| formula | system | functional | remark | Ga 2p3/2 core-level binding energy (CLBE, from the surface's pre-adsorption vacuum level, aligned to one measured peak) [eV] |
|---|---|---|---|---|
| clean (101̄0) surface of GaN | surface Ga atom (bonded to 3 N, and to Cl of the adsorbate; 0.2 Å below the adsorbate-free surface's top heavy atom; one of 2 alike) beside reacted SiCl4 (split into Cl3Si (on Ga and N) and Cl (on Ga)), surface coverage 1.01 nm⁻² | r2SCAN ΔSCF on r2SCAN+rVV10 geometries | its lab check passed, but had no case like this; its calibration, in a metal, may not carry over; other products may be lower | 1121.99 |
| clean β-Ga₂O₃(010) surface | surface Ga atom (bonded to 3 O, and to F of the adsorbate; 0.1 Å below the adsorbate-free surface's top heavy atom; Ga-O 1.76 to 1.87 Å, Ga-adsorbate F 1.97 Å) beside reacted HF (split into F (on Ga) and H (on O)), surface coverage 0.73 nm⁻² | r2SCAN ΔSCF on r2SCAN+rVV10 geometries | its lab check passed, but had no case like this; the surface is metastable, as it has a lower form; its calibration, in a metal, may not carry over; other products may be lower | 1123.38 |